DFT results

Al2Au4CuMg (10-10) in R-3m, no. 166, film thickness 6.4 Å
functional: HSE12
remark: doubtful: the cells may differ in a second way, such as a distortion that only some of them made, so their differences needn't come from the stated change
E_vac − EF: 4.45 eV